[PBEsol] VPSe (space group Immm): D(E) averaged from about 0.2 eV below to about 0.2 eV above E_F = 0.786 states/eV per atom, degree of spin polarisation around E_F = 13.13 %, Hill shear modulus = 93.91 GPa, Young's modulus E in the Hill approximation = 229.4 GPa, max. atomic spin moment m_s = 0.280 μ_B, Poisson's ratio (Hill) = 0.222
[PBEsol] VZr2B4 (space group Immm), in the unit cell of Ta2VB4: D(E) averaged from about 0.2 eV below to about 0.2 eV above E_F = 0.360 states/eV per atom
[LDA] LiZrSe2 (space group P-3m1), +1.5% uniaxial strain along [0001]: D(E) averaged from about 0.2 eV below to about 0.2 eV above E_F = 0.378 states/eV per atom, ⟨v_F⟩ = 5.514 10⁵ m/s, energy relative to the unstrained structure = 0.957 meV/atom, applied uniaxial stress (σ > 0 for tension) = 1.288 GPa
[HSE06] NbRu2Pt (space group P4/mmm), +2.25% shear strain between [100] and [001]: D(E) averaged from about 0.2 eV below to about 0.2 eV above E_F = 0.466 states/eV per atom, ⟨v_F⟩ = 6.518 10⁵ m/s, energy relative to the unstrained structure = 5.419 meV/atom, shearing stress (τ) = 5.392 GPa
[r2SCAN] CuIr2Ta (space group I4/mmm), biaxially strained by -0.8% in the (001) plane: D(E) averaged from about 0.2 eV below to about 0.2 eV above E_F = 0.496 states/eV per atom, ⟨v_F⟩ = 5.714 10⁵ m/s, energy relative to the unstrained structure = 1.365 meV/atom, mean biaxial stress (tension positive) = -1.801 GPa
[HSE06] NiSi2 (nickel disilicide) (space group Fm-3m): D(E) averaged from about 0.2 eV below to about 0.2 eV above E_F = 0.238 states/eV per atom, ⟨v_F⟩ = 7.628 10⁵ m/s
[r2SCAN] Hg2MgSSe2 (space group Immm), in the unit cell of MgCd2SSe2: D(E) averaged from about 0.2 eV below to about 0.2 eV above E_F = 0.263 states/eV per atom
[HSE06] AlInSi2 (space group P4/mmm) (remark: doubtful: it relaxed to a cell whose proportions differ from the given one's by over 8%): D(E) averaged from about 0.2 eV below to about 0.2 eV above E_F = 0.335 states/eV per atom, ⟨v_F⟩ = 10.94 10⁵ m/s
[HSE06] Hf3MgN (space group Pm-3m): D(E) averaged from about 0.2 eV below to about 0.2 eV above E_F = 0.428 states/eV per atom
[HSE06] ZrHf3 (space group P-6m2): D(E) averaged from about 0.2 eV below to about 0.2 eV above E_F = 0.518 states/eV per atom, ⟨v_F⟩ = 4.993 10⁵ m/s, Hill shear modulus = 65.81 GPa, Young's modulus E in the Hill approximation = 163.8 GPa, C11 = 192.4 GPa, C12 = 66.87 GPa
[PBEsol] Rb2HgF5 (space group P4/mmm): D(E) averaged from about 0.2 eV below to about 0.2 eV above E_F = 0.708 states/eV per atom, C11 = 24.92 GPa, C12 = 5.39 GPa, C13 = 14.44 GPa, C33 = 48.77 GPa, C44 = 0.16 GPa
[r²SCAN-L] CoNi5 (space group P4/mmm): D(E) averaged from about 0.2 eV below to about 0.2 eV above E_F = 1.250 states/eV per atom, degree of spin polarisation around E_F = -75.43 %, max. atomic spin moment m_s = 1.768 μ_B
[PBEsol] Ti5MoCo4 (space group P4/mmm), -0.75% biaxial strain in the (110) plane: D(E) averaged from about 0.2 eV below to about 0.2 eV above E_F = 0.983 states/eV per atom, energy relative to the unstrained structure = 1.073 meV/atom, mean biaxial stress (tension positive) = -2.021 GPa
[GAM] HgMgS2 (space group I41/amd): D(E) averaged from about 0.2 eV below to about 0.2 eV above E_F = 0.139 states/eV per atom
[LDA] PtMo2B2 (space group Immm), in the unit cell of Mo2CoB2: D(E) averaged from about 0.2 eV below to about 0.2 eV above E_F = 0.377 states/eV per atom
[r2SCAN] AlZn2Sr2 (space group Immm): D(E) averaged from about 0.2 eV below to about 0.2 eV above E_F = 0.550 states/eV per atom, direction-averaged Drude plasma frequency = 4.313 eV, orientation-averaged ρλ product = 16.66 10⁻¹⁶ Ω m²